Calculated properties

compound  symmetry  system  functional  remark  ionization potential [eV]
WAlN2 (11-20)  P3m1  5.9 Å film  r2SCAN  -  3.88
Mg2Cl3Br (11-20)  P-6m2  8.6 Å film  PBEsol  -  6.66
In5GaTe6  -  sheet  HSE06@PBE  -  5.71
Mg2SnBr6  C2/m  sheet, 2 layers  PBE+D3  -  6.28
MgZnSe2 (11-20)  P3m1  6.1 Å film  PBE  -  5.94
rutile HfO2 (001)  -  6.4 Å film  PBEsol  -  6.46
AlGa7Te4Se4  -  sheet  PBE  doubtful  5.03
Sc2InN3 (10-10)  P-3m1  8.4 Å film  HSE06+D3(BJ)-ATM  -  3.99
GaAl2Sb3 (11-20)  P3m1  4.4 Å film  HSE06@PBE  -  5.35
GaAlO3 (100)  Pmn21  7.7 Å film  HSEsol  doubtful: the cells may differ in a second way, such as a distortion that only some of them made, so their differences needn't come from the stated change  7.95
InGaO3  R-3  (0001) surface, 14.1 Å film  PBEsol  -  6.22
rutile GeO2 (100)  P42/mnm  11.1 Å film  LAK  -  8.89
SnBiInTe4  R3m  sheet, 1 layer  optB86b-vdW  doubtful  4.95
Cd2SSe (11-20)  R3m  4.2 Å film  PBE  -  5.80
Al2AsP  Pmc21  (010) surface, 13.6 Å film  PBE+D3(BJ)  -  5.25
CdHgZnTe3 (100)  Imm2  9.0 Å film  r2SCAN  -  5.31
LaBiI6  -  neutral La on the Bi site in a sheet, 32-atom cell  HSE06  -  7.38
SnGeSeTe (110)  P4mm  11.8 Å film  TPSS  -  4.30
Ba2LaNbO6 (010)  C2/m  9.2 Å film  PBE  -  5.02
WMo2S6  -  neutral S vacancy in a sheet, 36-atom cell  HSE06@PBE  -  6.01
LiAlS2 (11-20)  P3m1  9.4 Å film  HSE06@PBE  -  6.72
beta-Si3N4 (0001)  -  5.9 Å film  WC  -  6.08
Hg2SSe (10-10)  P63mc  11.3 Å film  LDA  -  5.66
In2SeS  Cm  sheet, 2 layers  PBE+D3(BJ)  doubtful  5.73